First-principles data

Within rev-vdW-DF2, MoO<sub>2</sub>Br<sub>2</sub> on Mo(321) with 5.4 preadsorbed Al atoms per nm² (surface cell area 1.11 nm²) (remark: it may split as it lands) is found to have a shortest bond from adsorbate Mo to surface Mo of 2.59 Å, a shortest bond from adsorbate Mo to surface Al of 2.77 Å, a shortest bond from adsorbate Br to surface Mo of 2.65 Å, a shortest bond from adsorbate O to surface Al of 1.83 Å, a shortest bond from adsorbate O to surface Mo of 2.40 Å and a longest Mo-Br bond length within the adsorbate of 2.65 Å.